When SrCaLa₄In₂N₂ [I4/mmm] (+1.2% uniaxial strain parallel to [110]) is calculated with r²SCAN+SOC, the density of states within about 0.2 eV of the Fermi level is 0.396 states/eV per atom, the energy relative to the unstrained cell is 1.186 meV/atom and the uniaxial stress, positive in tension is 1.188 GPa.
When Y₃SeS₂ [P-3m1] is calculated with GAM, the density of states within about 0.2 eV of the Fermi level is 0.522 states/eV per atom.
When Zr₃As [Pm-3n] is calculated with r²SCAN, the density of states within about 0.2 eV of the Fermi level is 1.191 states/eV per atom.
When Sc₂O [I4₁/amd] is calculated with HSE12s, the density of states within about 0.2 eV of the Fermi level is 0.338 states/eV per atom.
We ran GGA-PBEsol on TiCu5 [F-43m] and found that its density of states within about 0.2 eV of the Fermi level is 0.707 states/eV per atom, its shear modulus (Hill average) is 70.18 GPa, its Young's modulus (Hill average) is 183.9 GPa, its elastic constant C11 is 238.8 GPa, its elastic constant C12 is 122.8 GPa and its elastic constant C44 is 79.75 GPa.
When TiHfCAs [P6₃mc] is calculated with r²SCAN-L, the density of states within about 0.2 eV of the Fermi level is 0.593 states/eV per atom.
We ran HISS on PtTiCuAl [P4₂/mmc] and found that its density of states within about 0.2 eV of the Fermi level is 0.299 states/eV per atom, its spin polarisation near the Fermi level is -5.75 % and its largest spin moment on one atom is 0.907 μB.
We ran r²SCAN on Ni₅GaAs [P4/mmm] and found that its density of states within about 0.2 eV of the Fermi level is 0.213 states/eV per atom.
When CaCuGaAl₂ [I4mm] is calculated with GGA-PBEsol, the density of states within about 0.2 eV of the Fermi level is 0.340 states/eV per atom, the shear modulus (Hill average) is 44.21 GPa, the Young's modulus (Hill average) is 111.2 GPa, the elastic constant C11 is 137.6 GPa, the elastic constant C12 is 27.89 GPa and the elastic constant C13 is 58.95 GPa.
We ran HISS+SOC on Mg₂ScPd₂ [C2/m] (+1.6% uniaxial strain parallel to [001]) (remark: doubtful: it relaxed to a cell whose proportions differ from the given one's by over 8%) and found that its density of states within about 0.2 eV of the Fermi level is 0.317 states/eV per atom, its energy relative to the unstrained cell is 1.239 meV/atom and its uniaxial stress, positive in tension is 1.328 GPa.
We ran HSE06+D3(BJ) on 2H-NbSe₂ and found that its density of states within about 0.2 eV of the Fermi level is 0.732 states/eV per atom.
We ran WC on TiPd2Cu [I4/mmm] and found that its density of states within about 0.2 eV of the Fermi level is 0.482 states/eV per atom and its mean Fermi velocity is 4.062 10⁵ m/s.
When Ni₂Co₃Pd [P-6m2] (-1% equibiaxial strain in (11-20)) is calculated with r²SCAN+rVV10, the density of states within about 0.2 eV of the Fermi level is 0.909 states/eV per atom, the spin polarisation near the Fermi level is -69.50 %, the largest spin moment on one atom is 2.027 μB, the energy relative to the unstrained cell is 2.288 meV/atom and the mean in-plane stress, positive in tension is -3.321 GPa.
We ran GGA-PBEsol on HfRhPdSn [F-43m] and found that its density of states within about 0.2 eV of the Fermi level is 0.577 states/eV per atom, its mean Fermi velocity is 3.991 10⁵ m/s, its Drude plasma energy (mean over directions) is 3.803 eV and its resistivity times mean free path, ρλ (mean over directions) is 14.35 10⁻¹⁶ Ω m².
When Sn₃Si₂ [Imm2] is calculated with LDA, the density of states within about 0.2 eV of the Fermi level is 0.076 states/eV per atom.
When Ta₂WMo [Fm-3m] is calculated with LDA+SOC (remark: doubtful), the density of states within about 0.2 eV of the Fermi level is 0.598 states/eV per atom and the mean Fermi velocity is 7.589 10⁵ m/s.
When ScAlSi [I4₁md] is calculated with M11-L, the density of states within about 0.2 eV of the Fermi level is 0.273 states/eV per atom.
We ran HSE on NbCo₄Al [F-43m] (+0.75% uniaxial strain parallel to [001]) and found that its density of states within about 0.2 eV of the Fermi level is 0.553 states/eV per atom, its energy relative to the unstrained cell is 0.413 meV/atom and its uniaxial stress, positive in tension is 1.538 GPa.
When AgCu5 [Pmmm] is calculated with HSEsol, the density of states within about 0.2 eV of the Fermi level is 0.221 states/eV per atom.
We ran HSE on Ti₄GaC₂Se [P-6m2] and found that its density of states within about 0.2 eV of the Fermi level is 0.190 states/eV per atom.
We ran r²SCAN on HfZrMoAu [P4mm] (cell parameters taken from HfZrMoRh) and found that its density of states within about 0.2 eV of the Fermi level is 0.704 states/eV per atom, its mean Fermi velocity is 4.502 10⁵ m/s, its Drude plasma energy (mean over directions) is 5.098 eV, its Drude plasma energy (in the basal plane) is 4.936 eV, its Drude plasma energy (along c) is 5.408 eV and its resistivity times mean free path, ρλ (mean over directions) is 10.16 10⁻¹⁶ Ω m².
When SrRhNi [Imma] is calculated with AM05, the density of states within about 0.2 eV of the Fermi level is 0.884 states/eV per atom.
When CaLaZn₂As₂ [P-3m1] is calculated with r²SCAN+SOC (remark: doubtful: the average over energy may be far from the value at the Fermi level itself, and can even change the other way), the density of states within about 0.2 eV of the Fermi level is 0.496 states/eV per atom.
We ran LDA on ZrFeNiSi₂ [I-4m2] and found that its density of states within about 0.2 eV of the Fermi level is 0.622 states/eV per atom.